[r2SCAN+rVV10] Bi2Ti2O7 (I-42d): theoretical density = 7.43 g cm⁻³, energy above the convex hull of competing phases = 27 meV atom⁻¹, cohesive energy per atom = 5.64 eV atom⁻¹